cerium iridium antimonide (CeIrSb) (space group Pnma) by r2SCAN => largest sphere-integrated spin magnetic moment 0.79 μ_B, min E(other magnetic orders) − min E(altermagnetic orders) -4.3 meV per magnetic atom
intermetallic La₃Pd₁₂Ga (space group P4/mmm) by r2SCAN => volume-normalised absorption cross-section of a small spherical particle in water over 400–700 nm 11 μm²/μm³, volume-normalised absorption cross-section of a small spherical particle in water over 700–1350 nm 5.3 μm²/μm³